Simulation summary

formula  symmetry  system  functional  remark  result
Nb2O5  Pbam  -0.5% uniaxial strain along [010]  r²SCAN  doubtful: two programs disagree under PBEsol  lattice parameter b 12.30 Å
orthorhombic ZrWO5  Pmn2_1, orthorhombic  (010)-plane biaxial strain: +3.6%  GGA-PBEsol  doubtful: the cell's symmetry or starting geometry may have kept it from a lower structure  lattice parameter b 3.810 Å; crystal density 5.610 g/cm³; mean distance to the closest neighbouring atom 1.923 Å; distance from oxygen to the closest atom in its first coordination shell 1.768 Å; maximum first-shell O–neighbour separation r_max 2.105 Å; out-of-plane strain normal to (010) -2.468 %